Simulation summary

Formula, Space group, Case, Method, Result
Mn2Rh6B, "Fm-3m, #225", -, GGA-PBEsol, computed bandgap energy 0.00 eV
MgPd14In, "P4/mmm, #123", "neutral palladium vacancy (V_Pd) (site 1 of 5), 32-atom cell", r²SCAN, DOS near EF (about ±0.4 eV) 1.059 states/eV per atom